Pd7CuSb2 [I4/mmm] by r²SCAN -> interband ε2 (0.5 eV) 60, interband ε2 (0.75 eV) 39, interband ε2 (1 eV) 32, interband ε2 (1.25 eV) 24, interband ε2 (1.5 eV) 17, interband ε2 (2 eV) 17